| Formula | Symmetry | Functional | Remark | Result |
|---|---|---|---|---|
| monoclinic Na5RuO5 | C2/m | r2SCAN shifted to the HSE06 gap | - | refractive index at 589 nm (nearly perpendicular to the bc plane) 2.27; refractive index at 589 nm (at 5° from c) 2.31; refractive index at 589 nm (along b) 2.61 |
| Co2Mn3Fe(PO4)6 | P1 | r2SCAN+U | - | other spins edge below the valence band top 0.79 eV; other spins edge above the conduction band bottom 0.37 eV |
| monoclinic Sr2CaGe2N2 | P21/m | DFT-r2SCAN | - | plasma frequency 2.38 eV; rms Fermi velocity 5.68 ×10⁵ m/s; resistivity times mean free path 49.4 ×10⁻¹⁶ Ω m²; lowest plasma frequency 0.50 eV; highest plasma frequency 4.03 eV; resistivity times mean free path along best axis 17.2 ×10⁻¹⁶ Ω m² |
| Zr2NiPt | P21/m | DFT-r2SCAN | - | absorption of a small sphere in water (400 to 700 nm) 14 μm²/μm³; absorption of a small sphere in water (700 to 1350 nm) 5.2 μm²/μm³ |
| RbNaCu2F6 | Pmmm | r2SCAN+U | - | formation energy -2.3 eV/atom |
| orthorhombic KMnHfS3 | Cmcm | DFT-r2SCAN | - | mean Bader basin volume (K) 20.9 Å³; mean Bader basin volume (Mn) 12.3 Å³; mean Bader basin volume (Hf) 13.0 Å³; mean Bader basin volume (S) 28.9 Å³ |
| triclinic copper antimony disulfide | P-1 | r2SCAN+rVV10 | - | band centre from the valence band top (filled shells, S 3p) -3.53 eV |
| PuS2I2 | C2/m | r2SCAN+rVV10 shifted to the HSE06 gap | - | refractive index at 589 nm (along b) 2.00; refractive index at 589 nm (at 35° from a) 2.23; refractive index at 589 nm (at 15° from c) 2.65 |
| tetragonal YMg2Ag2 | I4/mmm | DFT-r2SCAN | elastically unstable | elastic constant (C11) 60.4 GPa; elastic constant (C12) 65.6 GPa; elastic constant (C13) 54.0 GPa; elastic constant (C33) 98.2 GPa; elastic constant (C44) 24.7 GPa; elastic constant (C66) 38.4 GPa |
| trigonal TlCaCeBr6 | P-31c | r2SCAN+U | - | mean Bader charge (Tl) 0.75 e; mean Bader charge (Ca) 1.57 e; mean Bader charge (Ce) 2.00 e; mean Bader charge (Br) -0.72 e |
| Bi3W2SbO12 | P1 | r2SCAN shifted to the HSE06 gap | - | refractive index at 589 nm (at 15° from b) 2.39; refractive index at 589 nm (at 20° from a) 2.44; refractive index at 589 nm (at 20° from c) 2.47 |
| triclinic AuPSe4 | P-1 | r2SCAN+rVV10 | - | elastic constant (C24) 8.6 GPa; elastic constant (C25) -9.1 GPa; elastic constant (C26) -9.2 GPa; elastic constant (C34) 7.4 GPa; elastic constant (C35) -11.1 GPa; elastic constant (C36) -11.8 GPa |
| monoclinic LiMn3S6 | C2/m | DFT-r2SCAN | - | magnetisation 0.62 T; spin polarisation at Fermi level 100 % |
| Ga6(BO3)5F3 | P63/m | DFT-r2SCAN | - | energy above hull 0.0 meV/atom; cohesive energy 5.66 eV/atom; density 4.55 g/cm³ |
| Ag3PuBr7 | Cm | r2SCAN+U | - | magnetic moment 0.0 μB/atom |
| orthorhombic HfZnGaAl | Pmmm | DFT-r2SCAN | - | elastic constant (C44) 86.6 GPa; elastic constant (C55) 77.6 GPa; elastic constant (C66) 80.1 GPa |
| rhombohedral ScZrPt2Sn2 | R3m | DFT-r2SCAN | - | absorption of a small sphere in water (400 to 700 nm) 5.9 μm²/μm³; absorption of a small sphere in water (700 to 1350 nm) 4.9 μm²/μm³ |
| hexagonal Ti2WB6 | P6/mmm | DFT-r2SCAN | - | permittivity at 633 nm (ε1) -8.3; permittivity at 633 nm (ε2) 18 |
| FeIn2TeSe3 | P1 | r2SCAN+rVV10 | - | largest spin moment within a sphere 3.32 μB |
| monoclinic CsRbTiS3 | C2/m | r2SCAN+rVV10 shifted to the HSE06 gap | - | theoretical onset above band gap 0.12 eV; onset of direct absorption at 10 per μm 3.61 eV; direct absorption at 589 nm 0.00 per μm; efficiency of an ideal solar cell 0.5 μm thick by direct absorption 9.0 % |
| Mg13Au2 | P-1 | DFT-r2SCAN | - | resistivity times mean free path along worst axis 18.1 ×10⁻¹⁶ Ω m² |
| monoclinic Sr2AgZn2 | C2/m | DFT-r2SCAN | - | permittivity at 633 nm (ε1) -11; permittivity at 633 nm (ε2) 9.4 |
| monoclinic C7H3N4I | P21 | r2SCAN+rVV10 | - | electron effective mass 8.30 m_e |
| tetragonal La2Ni3RhGa4 | P-4m2 | DFT-r2SCAN | - | colour CIELAB (L*) 81; colour CIELAB (a*) -1; colour CIELAB (b*) 6; colour CIELAB (C*) 6 |